Computed values

* H-passivated Si(110), reaction CH3(g) + H* → CH4(g) (abstraction by a radical) at a surface Si atom, 1.25 nm² cell: HSE06-D3(BJ)//r2SCAN+rVV10 (remark: r2SCAN+rVV10 missed its lab check on barriers) transition-state energy above the adsorbed reactants 0.06 eV, transition state energy ETS referenced to the non-interacting reactants -0.07 eV, reverse activation barrier Ea,r with respect to the adsorbed products 1.37 eV, overall barrier height including desorption, max(Ej − Ei) over all states i and later states j 0.13 eV
* low-cristobalite SiO2(101) carrying 4.9 single silanol (≡Si–OH) sites per nm², etch step (*O)2TiF2 + HCl(g) → (*O)TiClF2 + *OH (HCl breaking the Ti-O back bond; once the site has reacted with 1 HF; Ti in place of the reacting Si atom; the site also has a dative bond to *OH), 1.63 nm² cell: r2SCAN+rVV10 (remark: this method missed its lab check on barriers) intrinsic activation barrier (referenced to the adsorbed reactants) 0.47 eV, transition state energy ETS referenced to the free reactants 0.14 eV, energy barrier for the reverse reaction, starting from an intermediate 0.30 eV